Calculated properties

monoclinic PtRhRu2 (space group P2/m, No. 10) was studied in HSE06 (remark: doubtful: the average over energy may be far from the value at the Fermi level itself, and can even change the other way), where its mean density of states in a window of roughly ±0.2 eV centred on EF equals 0.886 states/eV per atom.
tetragonal NbZr2 (space group I4/mmm, No. 139) was studied in HSE06, where its mean density of states in a window of roughly ±0.2 eV centred on EF equals 1.366 states/eV per atom and its mean magnitude of the group velocity on the Fermi surface equals 3.702 10⁵ m/s.
TaNbSi (space group Fmmm) was studied in optB88-vdW, where its mean density of states in a window of roughly ±0.2 eV centred on EF equals 0.673 states/eV per atom.
Within rev-vdW-DF2, tetragonal As2Ir2Sr (space group I4/mmm, No. 139) is found to have a mean density of states in a window of roughly ±0.2 eV centred on EF of 0.422 states/eV per atom, a Hill-averaged shear modulus GH of 18.80 GPa, a Hill Young's modulus EH of 52.96 GPa, a c11 of 187.6 GPa, a c12 of 90.19 GPa and a c13 of 63.58 GPa.
Within r²SCAN, tetragonal AsBaRu (space group P4/nmm, No. 129) (+2% biaxial (001) strain at constant perpendicular cell length) is found to have a mean density of states in a window of roughly ±0.2 eV centred on EF of 0.593 states/eV per atom, a strain energy of 9.503 meV atom⁻¹ and a mean biaxial stress (tension positive) of 2.541 GPa.
Within HSE12s, tetragonal AgHfNi (space group I4mm, No. 107) is found to have a mean density of states in a window of roughly ±0.2 eV centred on EF of 0.274 states/eV per atom and a mean magnitude of the group velocity on the Fermi surface of 6.427 10⁵ m/s.
tetragonal CuTa (space group P4/nmm, No. 129) was studied in r²SCAN, where its mean density of states in a window of roughly ±0.2 eV centred on EF equals 0.878 states/eV per atom and its mean magnitude of the group velocity on the Fermi surface equals 3.283 10⁵ m/s.
Within LDA, tetragonal Mn3Pd2 (space group P4/mmm, No. 123) (remark: not the ground state; doubtful) is found to have a mean density of states in a window of roughly ±0.2 eV centred on EF of 0.893 states/eV per atom, a spin polarization near the Fermi level of -6.56 % and a maximum local spin moment of 3.652 μ_B.
orthorhombic GeSi2VW2 (space group Cmmm, No. 65) was studied in optPBE-vdW, where its mean density of states in a window of roughly ±0.2 eV centred on EF equals 0.721 states/eV per atom.
trigonal HfTe6Ti2 (space group P-31m, No. 162) was studied in LDA, where its mean density of states in a window of roughly ±0.2 eV centred on EF equals 0.492 states/eV per atom.
orthorhombic N4Nb2VZr (space group Pmm2, No. 25) (keeping the ZrTaNb2N4 lattice) was studied in vdW-DF3-opt1, where its mean density of states in a window of roughly ±0.2 eV centred on EF equals 0.482 states/eV per atom.
tetragonal CGa2Ru2Y (space group P4/mmm, No. 123) was studied in rSCAN, where its mean density of states in a window of roughly ±0.2 eV centred on EF equals 0.477 states/eV per atom.
A15 IrMo3 (+2% axial strain along [111] at fixed cross-section) was studied in HSE12, where its mean density of states in a window of roughly ±0.2 eV centred on EF equals 0.712 states/eV per atom, its strain energy equals 8.228 meV atom⁻¹ and its uniaxial stress (+ tensile, − compressive) equals 8.319 GPa.
monoclinic Al2C3 (space group C2/m, No. 12) was studied in MGGAC, where its mean density of states in a window of roughly ±0.2 eV centred on EF equals 0.201 states/eV per atom.
monoclinic AlCaCo3Zn (space group P2/m, No. 10) was studied in GGA-PBEsol, where its mean density of states in a window of roughly ±0.2 eV centred on EF equals 1.078 states/eV per atom, its spin polarization near the Fermi level equals -54.82 %, its Hill-averaged shear modulus GH equals 59.36 GPa, its Hill Young's modulus EH equals 150.9 GPa, its maximum local spin moment equals 1.226 μ_B and its VRH Poisson's ratio equals 0.272.
Within r²SCAN, ZrNi6Al (space group P4/mmm) (+1.5% biaxial strain in the (110) plane) is found to have a mean density of states in a window of roughly ±0.2 eV centred on EF of 0.728 states/eV per atom, a strain energy of 5.716 meV atom⁻¹ and a mean biaxial stress (tension positive) of 4.968 GPa.
FeCoNi2 (space group P4/mmm) (-2% biaxial strain in the (001) plane) was studied in OFR2, where its mean density of states in a window of roughly ±0.2 eV centred on EF equals 0.515 states/eV per atom, its mean magnitude of the group velocity on the Fermi surface equals 4.208 10⁵ m/s, its spin polarization near the Fermi level equals -37.32 %, its maximum local spin moment equals 2.750 μ_B, its strain energy equals 10.88 meV atom⁻¹ and its mean biaxial stress (tension positive) equals -7.977 GPa.
rhombohedral BaCu2Sn (space group R-3m, No. 166) was studied in r²SCAN, where its mean density of states in a window of roughly ±0.2 eV centred on EF equals 0.341 states/eV per atom, its mean magnitude of the group velocity on the Fermi surface equals 6.456 10⁵ m/s, its Drude plasma energy ħω_p averaged over directions equals 4.229 eV, its in-plane Drude plasma frequency equals 4.879 eV, its mean ρ0 × λ over crystal directions equals 20.78 10⁻¹⁶ Ω m² and its ρλ figure of merit for basal-plane transport equals 16.34 10⁻¹⁶ Ω m².
Within PBEsol+SOC, tetragonal DyPtSi3 (space group I4mm, No. 107) is found to have a mean density of states in a window of roughly ±0.2 eV centred on EF of 1.496 states/eV per atom, a maximum local spin moment of 4.435 μ_B and a largest orbital moment magnitude on any atom of 2.900 μ_B.
Within r²SCAN, tetragonal AlCo2Ni (space group P4/mmm, No. 123) (uniaxial strain ∥ [110]: -3%) is found to have a mean density of states in a window of roughly ±0.2 eV centred on EF of 0.662 states/eV per atom, a mean magnitude of the group velocity on the Fermi surface of 2.595 10⁵ m/s, a spin polarization near the Fermi level of -62.31 %, a maximum local spin moment of 1.691 μ_B, a strain energy of 12.86 meV atom⁻¹ and a uniaxial stress (+ tensile, − compressive) of -12.51 GPa.
hexagonal NiPPd (space group P-62m, No. 189) was studied in GGA-PBEsol (remark: doubtful: it relaxed to a cell whose proportions differ from the given one's by over 8%), where its mean density of states in a window of roughly ±0.2 eV centred on EF equals 0.649 states/eV per atom.
orthorhombic Cu2Si (space group Cmcm, No. 63) was studied in HSE06, where its mean density of states in a window of roughly ±0.2 eV centred on EF equals 0.185 states/eV per atom and its energy relative to the P-62m phase equals 1.30 meV atom⁻¹.
Within MS1, hexagonal PdPrSn (space group P-62m, No. 189) is found to have a mean density of states in a window of roughly ±0.2 eV centred on EF of 1.036 states/eV per atom, a spin polarization near the Fermi level of 75.32 % and a maximum local spin moment of 2.031 μ_B.
Within r²SCAN, Ag4CuAl5 (space group P4/mmm) is found to have a mean density of states in a window of roughly ±0.2 eV centred on EF of 0.350 states/eV per atom.
tetragonal SSc2 (space group I4/mmm, No. 139) was studied in LDA, where its mean density of states in a window of roughly ±0.2 eV centred on EF equals 0.754 states/eV per atom.
Within MS1, BaLaZn2Si2 (space group P-3m1) (+1% biaxial strain in the (0001) plane) is found to have a mean density of states in a window of roughly ±0.2 eV centred on EF of 0.515 states/eV per atom.
BiInSb2Se6 (space group Imm2) was studied in rVV10 (remark: doubtful), where its mean density of states in a window of roughly ±0.2 eV centred on EF equals 0.434 states/eV per atom.
orthorhombic NiSi3Sr2 (space group Pmm2, No. 25) was studied in LDA, where its mean density of states in a window of roughly ±0.2 eV centred on EF equals 0.401 states/eV per atom.
tetragonal tungsten digermanide (WGe2) (space group I4/mmm, No. 139) was studied in r2SCAN+SOC, where its mean density of states in a window of roughly ±0.2 eV centred on EF equals 0.216 states/eV per atom and its mean magnitude of the group velocity on the Fermi surface equals 4.489 10⁵ m/s.
Within r2SCAN+SOC, orthorhombic Mo2NbP4Ta (space group Pmm2, No. 25) is found to have a mean density of states in a window of roughly ±0.2 eV centred on EF of 0.411 states/eV per atom.
Within GGA-PBEsol, monoclinic HgPbSn2Te4 (space group P2/m, No. 10) is found to have a mean density of states in a window of roughly ±0.2 eV centred on EF of 0.329 states/eV per atom, a Hill-averaged shear modulus GH of 14.39 GPa, a Hill Young's modulus EH of 39.18 GPa, a VRH Poisson's ratio of 0.362, a polycrystalline longitudinal sound velocity of 2.912 km s⁻¹ and an isotropic aggregate VS of 1.355 km s⁻¹.
Within HSE06, tetragonal Cd2GaZr (space group I4/mmm, No. 139) is found to have a mean density of states in a window of roughly ±0.2 eV centred on EF of 0.647 states/eV per atom, a mean magnitude of the group velocity on the Fermi surface of 5.359 10⁵ m/s, a c11 of 101.5 GPa, a c12 of 117.2 GPa, a c13 of 56.87 GPa and a c33 of 92.20 GPa.